First-principles data

The (0001) facet of scandium telluride (Sc2Te3) in R-3c (slab thickness = 9.9 Å) was studied in HISS+SOC, where its calculated Eg equals 1.4 eV.

The (100) facet of Pd-In-Sn compound Pd3InSn2 in Cmcm (slab thickness = 12.2 Å) was studied in HSE06, where its calculated Eg equals 0.0 eV.

the V-Ir-Rh-Co compound VIrRhCo in P2/m was studied in HSE06, where its calculated Eg equals 0.0 eV.

The (10-10) facet of rubidium silver cobalt chloride (Rb2AgCoCl6) in P-3m1 (slab thickness = 11.8 Å) was studied in HSE06, where its calculated Eg equals 2.7 eV.